Calculated properties

We ran B2GP-PLYP-D3(BJ)//ωB97X-D3(BJ) on gaseous OsI4 (name: osmium tetraiodide) (remark: not checked against measurements; spin-contaminated; probably a little low, as the bonds to iodine come out too short) and found that its vertical electron affinity is 2.39 eV. When gaseous MoI2 (name: molybdenum diiodide) is calculated with PBE0-D3(BJ)//ωB97X-D3(BJ) (remark: not checked against measurements; probably a little low, as the bonds to iodine come out too short), the vertical electron affinity is 2.17 eV and the anion vertical detachment energy is 2.88 eV. When gaseous CuF2 (name: copper difluoride) is calculated with ωB97M-V//ωB97X-D3(BJ) (remark: not checked against measurements), the vertical electron affinity is 3.25 eV, the adiabatic electron affinity is 3.34 eV and the anion vertical detachment energy is 3.54 eV. When gaseous BH2Br (name: bromoborane) is calculated with ωB97M-V//ωB97X-D3(BJ) (remark: not checked against measurements), the vertical electron affinity is 0.01 eV, the adiabatic electron affinity is 0.21 eV and the anion vertical detachment energy is 0.76 eV.